DFT results

Calculations on a single NH₃ molecule on a suspended graphene membrane with one hydrogen-passivated pore (ten atoms of two fused rings removed, 8 edge sites, one H per site) (at the TS for diffusion through the layer) with r²SCAN+rVV10 yield a highest harmonic wavenumber of the guest with the sheet frozen of 3611 cm-1, a harmonic vib. freq. of the guest (2nd highest, frozen host) of 3588 cm-1, a wavenumber of the guest's 3rd highest vibration in the harmonic approximation (sheet immobilized) of 3466 cm-1, a 4th highest normal-mode frequency of the guest in the harmonic, frozen-sheet approximation of 1657 cm-1, a 5th highest normal-mode frequency of the guest in the harmonic, frozen-sheet approximation of 1642 cm-1 and a 6th highest normal-mode frequency of the guest in the harmonic, frozen-sheet approximation of 1055 cm-1. Calculations on an individual O₂ molecule on an unsupported, one-atom-thick h-BN membrane perforated by removing one six-atom ring, with each of the 6 rim atoms bonded to one hydrogen atom (at the TS for diffusion through the layer) with r²SCAN+rVV10 (remark: the molecule can also react with the sheet) yield a highest harmonic wavenumber of the guest with the sheet frozen of 1570 cm-1, a harmonic vib. freq. of the guest (2nd highest, frozen host) of 193 cm-1, a wavenumber of the guest's 3rd highest vibration in the harmonic approximation (sheet immobilized) of 178 cm-1, a 4th highest normal-mode frequency of the guest in the harmonic, frozen-sheet approximation of 157 cm-1, a 5th highest normal-mode frequency of the guest in the harmonic, frozen-sheet approximation of 134 cm-1 and an imaginary frequency along the path in the rigid-sheet approximation of 106 cm-1.